Calculated properties

## GaSe, sheet
DFT-PBE results
IP: 5.83 eV

## ZrNiSi2 [Pmn21], (100) surface, 5.8 Å film
DFT-PBE results
remark: doubtful: it includes the strain energy of another functional's geometry
surface energy per unit area: 1.48 J m-2

## ilmenite-type NaNbO3 [R-3], (10-11) surface, 17.9 Å film
DFT-PBE results
CBM depth below vacuum: 2.64 eV

## Hf₅TaCN₅ [P3m1], neutral N-site vacancy (VN) (site 3 of 5), supercell size: 36 atoms, reference: pure elements
DFT-r2SCAN results
remark: doubtful
ΔE_f: 3.34 eV

## Co₈Nb₃ [C2/m]
DFT-r2SCAN results
remark: doubtful: it includes the strain energy of another functional's geometry
E_f: 0.02 eV atom⁻¹

## NbPO₅ [P4/nmm]
WC results
E_f: -2.49 eV atom⁻¹

## VSe₂ [P3̄m1], neutral vanadium-site vacancy (v_{V}), 24-atom cell, Se-rich growth conditions
DFT (LDA) results
remark: doubtful: it includes the strain energy of another functional's geometry
ΔE_f: 1.13 eV

## InTiZrN(112̄0) surface [P6̄m2], 6.4 Å thick
DFT-r2SCAN results
mean density of states in a window of roughly ±0.2 eV centred on E_F: 0.562 states/eV per atom